First-principles data

K3La2NpS6 (C2/m) by r²SCAN+rVV10 → per-atom electron population of the occupied K(3p) states 6.0, DOS-weighted average of E − E$_{VBM}$ over occupied K 3p states -14.01 eV, per-atom electron population of the occupied La(5d) states 1.7, per-atom electron population of the occupied La(4f) states 0.2, DOS-weighted average of E − E$_{VBM}$ over occupied La 4f states -2.18 eV, per-atom electron population of the occupied Np(6d) states 1.9
TeSO$_4$ (Cc, no. 9) by DFT (r2SCAN) → hole mass 14° off the ab-plane normal 1.7 mₑ, m$_h$ at 14° to [100] 3.4 mₑ, m*$_h$,b 17 mₑ
Pd3CeCs2F12 (R-3m) by DFT (r2SCAN) → per-atom electron population of the occupied Pd(4d) states 8.4, DOS-weighted average of E − E$_{VBM}$ over occupied Pd 4d states -1.55 eV, per-atom electron population of the occupied F(2p) states 5.5, DOS-weighted average of E − E$_{VBM}$ over occupied F 2p states -3.82 eV
Tl$_2$AgCu$_2$Br$_6$ (C2/m, no. 12) by r²SCAN+rVV10 → Fermi-level DOS including spin-orbit effects 0.29 per eV per atom
TlAu(IO$_3$)$_4$ (C2, no. 5) by DFT (r2SCAN) → distance to the convex hull 0.0 meV atom⁻¹, cohesive energy (E$_{coh}$) 2.81 eV/atom, mass per unit volume 6.10 g/cm^3, formation energy with SOC -0.310 eV/atom
Ti$_2$TlC MAX phase by DFT (r2SCAN) → V$_{zz}$(Ti) 2.76 ×10²¹ V/m², electric field gradient asymmetry η at the titanium nucleus 0.00, magnitude of the Ti quadrupole coupling constant 16.5 MHz, highest zero-field quadrupole resonance frequency of the Ti nuclei 3.53 MHz, V$_{zz}$(Tl) -60.2 ×10²¹ V/m², electric field gradient asymmetry η at the thallium nucleus 0.00
AmAt$_2$·2H$_2$O (C2/c, no. 15) by hybrid DFT (HSE06) → computed direct gap E$_g$^dir 1.81 eV
Cs$_2$TeBr$_4$Cl$_2$ (I4/mmm, no. 139) by r²SCAN+SOC → bandgap (r2SCAN, SOC included) 2.12 eV
DyIrIn (P$\bar{6}$2m, no. 189) by DFT (r2SCAN) → ρλ along the worst axis 30.3 ×10⁻¹⁶ Ω m²
L12 ErPt$_3$ by DFT (r2SCAN) → absorptive part of the interband relative permittivity at 3 eV 20, absorptive part of the interband relative permittivity at 5 eV 12
Sr$_2$Eu(AsO$_4$)$_2$ (R$\bar{3}$m, no. 166) by DFT (r2SCAN) → local magnetic moment on Eu 6.82 μB
NpPbLiCl6 (P-31c) by r²SCAN+U → V$_{zz}$(Cl) 5.75 ×10²¹ V/m², electric field gradient asymmetry η at the chlorine nucleus 0.82, magnitude of the Cl quadrupole coupling constant 11.4 MHz, highest zero-field quadrupole resonance frequency of the Cl nuclei 6.29 MHz